Within r2SCAN+rVV10, the removal of one surface atom as TiF4(g) on fluorinated anatase TiO₂(001) carrying 4.7 atop F per square nanometre, after uptake of 6.2 HF per square nanometre (cell area 1.28 nm²) (remark: not checked against measurements; a rebuilt layer, which a real surface needn't reach; an upper bound) is found to have a ΔE_removal at the most favorable site found, with any ligands drawn from the surface of 2.98 eV.
Within RPBE//r2SCAN+rVV10, the removal of one surface atom as H2O(g) on rutile-type SnO₂(110) slab with 2.3 HBr per nm² adsorbed on its originally bare surface (cell area 1.29 nm²) (remark: not checked against measurements; an upper bound; sensitive to the slab's thickness) is found to have a ΔE_removal at the most favorable site found, with any ligands drawn from the surface of 2.69 eV.
The removal of one surface atom as SiI4(g) on 4H-SiC(0001) surface with every top-layer Si capped by one H, after 12.2 H per nm² are exchanged for I (cell area 0.98 nm²) was studied in rev-vdW-DF2//r2SCAN+rVV10 (remark: not checked against measurements; a rebuilt layer, which a real surface needn't reach; an upper bound; on the hexagonally stacked one of this polytype's two terraces), where its ΔE_removal at the most favorable site found, with any ligands drawn from the surface equals -0.01 eV.
The removal of one surface atom as SiI4(g) on clean (2×2) adatom-reconstructed Si(111) surface, with rest atoms, after uptake of 11.7 I atoms/nm² (cell area 1.53 nm²) was studied in r2SCAN+rVV10 (remark: not checked against measurements; a rebuilt layer, which a real surface needn't reach; an upper bound), where its ΔE_removal at the most favorable site found, with any ligands drawn from the surface equals 1.28 eV.
The removal of one surface atom as NO(g) on initially bare ZrN(100) after replacing 9.5 N per nm² with O (cell area 0.84 nm²) was studied in RPBE//r2SCAN+rVV10 (remark: not checked against measurements; an upper bound), where its ΔE_removal at the most favorable site found, with any ligands drawn from the surface equals 8.30 eV.
The removal of one surface atom as CCl4(g) on diamond (100) surface, initially bare with (2×1) symmetric dimers, with 15.8 × 10¹⁴ Cl atoms/cm² adsorbed (cell area 1.01 nm²) was studied in rev-vdW-DF2//r2SCAN+rVV10 (remark: not checked against measurements; a rebuilt layer, which a real surface needn't reach; an upper bound; r2SCAN+rVV10's magnetism here may be an artefact), where its ΔE_removal at the most favorable site found, with any ligands drawn from the surface equals 5.14 eV.
Within r2SCAN+rVV10, the removal of one surface atom as LaBr3(g) on initially bare hexagonal La2O3(0001), after adsorbing 3.3 HBr per nm² (1.20 nm² cell) (remark: not checked against measurements; a rebuilt layer, which a real surface needn't reach; an upper bound) is found to have a ΔE_removal at the most favorable site found, with any ligands drawn from the surface of 8.41 eV.
The removal of one surface atom as AlBr3(g) on Al₂O₃ (amorphous, initially bare) after HBr adsorption to a surface coverage of 9.9 per square nanometer (cell area 1.11 nm²) was studied in r2SCAN+rVV10 (remark: not checked against measurements; a rebuilt layer, which a real surface needn't reach; an upper bound; one patch of a glass that a learned potential made), where its ΔE_removal at the most favorable site found, with any ligands drawn from the surface equals 1.77 eV.
Within RPBE//r2SCAN+rVV10, the removal of one surface atom as NiO(g) on initially bare NiSi(010) surface (Pnma, shortest axis b) at an adsorbed O coverage of 10.6 nm⁻² (cell area 1.13 nm²) (remark: not checked against measurements; a rebuilt layer, which a real surface needn't reach; an upper bound; the starting surface has a lower form) is found to have a ΔE_removal at the most favorable site found, with any ligands drawn from the surface of 6.98 eV.
Within rev-vdW-DF2//r2SCAN+rVV10, the removal of one surface atom as AuF(g) on F-covered Au(111) at a coverage of 3.4 F atoms/nm², starting from the clean surface (cell area 0.87 nm²) (remark: not checked against measurements; an upper bound) is found to have a ΔE_removal at the most favorable site found, with any ligands drawn from the surface of 3.34 eV.
The removal of one surface atom as GeCl4(g) on Ge(111), with one H on each top Ge atom, after adsorbing 4.8 HCl per nm² (1.25 nm² cell) was studied in r2SCAN+rVV10 (remark: not checked against measurements; a rebuilt layer, which a real surface needn't reach; an upper bound), where its ΔE_removal at the most favorable site found, with any ligands drawn from the surface equals 3.57 eV.
The removal of one surface atom as InBr3(g) on clean InP(110) surface after uptake of 12.2 Br atoms/nm² (cell area 1.47 nm²) was studied in rev-vdW-DF2//r2SCAN+rVV10 (remark: not checked against measurements; a rebuilt layer, which a real surface needn't reach; an upper bound), where its ΔE_removal at the most favorable site found, with any ligands drawn from the surface equals 1.49 eV.
Within rev-vdW-DF2//r2SCAN+rVV10, the removal of one surface atom as Co(g) on Cl-covered Co(0001) at a coverage of 1.6 Cl atoms/nm², starting from the clean surface (cell area 0.63 nm²) (remark: not checked against measurements; an upper bound) is found to have a ΔE_removal at the most favorable site found, with any ligands drawn from the surface of 6.31 eV.
The removal of one surface atom as GaCl3(g) on initially bare GaAs(110), after adsorbing 11.8 Cl per nm² (1.35 nm² cell) was studied in r2SCAN+rVV10 (remark: not checked against measurements; a rebuilt layer, which a real surface needn't reach; an upper bound), where its ΔE_removal at the most favorable site found, with any ligands drawn from the surface equals 0.99 eV.
Within RPBE//r2SCAN+rVV10, the removal of one surface atom as H2O(g) on initially bare rutile GeO2(110), after adsorbing 8.4 HBr per nm² (1.07 nm² cell) (remark: not checked against measurements; a rebuilt layer, which a real surface needn't reach; an upper bound; sensitive to the slab's thickness) is found to have a ΔE_removal at the most favorable site found, with any ligands drawn from the surface of 0.01 eV.
The removal of one surface atom as GaCl3(g) on initially bare In0.5Ga0.5As(110), after adsorbing 11.0 Cl per nm² (1.46 nm² cell) was studied in HSE06//r2SCAN+rVV10 (remark: not checked against measurements; a rebuilt layer, which a real surface needn't reach; an upper bound; the alloy is an ordered stand-in), where its ΔE_removal at the most favorable site found, with any ligands drawn from the surface equals 0.89 eV.
Within RPBE//r2SCAN+rVV10, the removal of one surface atom as WO2F2(g) on W(110), with half a layer of O in threefold hollows (2×1), after adsorbing 14.2 F per nm² (1.13 nm² cell) (remark: not checked against measurements; a rebuilt layer, which a real surface needn't reach; an upper bound) is found to have a ΔE_removal at the most favorable site found, with any ligands drawn from the surface of 0.89 eV.
Within r2SCAN+rVV10, the removal of one surface atom as RuI4(g) on I-covered Ru(101̄0) at a coverage of 8.7 I atoms/nm², starting from the clean surface (cell area 0.92 nm²) (remark: not checked against measurements; an upper bound; its electronic state is in doubt; r2SCAN+rVV10's magnetism here may be an artefact) is found to have a ΔE_removal at the most favorable site found, with any ligands drawn from the surface of 7.68 eV.